Formula & Case & Theory & Remark & Core-level Ga 2p binding-energy shift (relative to its element's mean in the defect-free film) [eV] \\
\hline
amorphous InGaZnO4 of low density (5.24 g/cm³) & Ga atom (neighbours O at 1.81, 1.83, 1.84 and 1.87 Å; nearest metal Zn at 2.71 Å), defect-free, quenched sample 4 & LAK ΔSCF on r2SCAN geometries & not checked against measurements; a learned potential made the glass & -0.01 \\